Simulation summary

F⁻ formation from gaseous BF$_3$(NH$_3$) by electron-induced ion-pair dissociation, leaving BF$_2$(NH$_3$)⁺ by ωB97M-V//ωB97X-D3(BJ) (remark: not checked against measurements; a structure keeps a stray imaginary mode) → thermochemical threshold energy at 0 K 9.32 eV
gas-phase dissociative electron attachment e⁻ + OsMe3 → OsMe2 + CH3⁻ by r2SCAN-D4//ωB97X-D3(BJ) (remark: not checked against measurements) → thermochemical threshold energy at 0 K 2.72 eV
the gas-phase ion-pair formation e⁻ + CuI → Cu⁺ + I⁻ + e⁻ by CCSD(T)//ωB97X-D3(BJ) (remark: not checked against measurements) → thermochemical threshold energy at 0 K 7.59 eV
the gas-phase dissociative electron attachment e⁻ + InMe3(CO) → InMe3⁻ + CO by CCSD(T)//ωB97X-D3(BJ) (remark: not checked against measurements) → thermochemical threshold energy at 0 K -0.10 eV
Cl⁻ formation from gaseous WCl$_5$ by electron-induced ion-pair dissociation, leaving WCl$_4$⁺ by r2SCAN-D4//ωB97X-D3(BJ) (remark: not checked against measurements) → thermochemical threshold energy at 0 K 7.31 eV
gas-phase dissociative ionization e⁻ + Bi(OtBu) → Bi + OtBu⁺ (rearranged) + 2 e⁻ by B2GP-PLYP-D3(BJ)//ωB97X-D3(BJ) (remark: not checked against measurements) → thermochemical threshold energy at 0 K 8.21 eV
gas-phase dissociative ionization e⁻ + ScMe → Sc⁺ + CH3 + 2 e⁻ by PBE0-D3(BJ)//ωB97X-D3(BJ) (remark: not checked against measurements) → thermochemical threshold energy at 0 K 8.68 eV
ZrH$_2$ + Cl⁻ channel of DEA to gaseous ZrH$_2$Cl by r2SCAN-D4//ωB97X-D3(BJ) (remark: not checked against measurements; a structure keeps a stray imaginary mode) → thermochemical threshold energy at 0 K 1.72 eV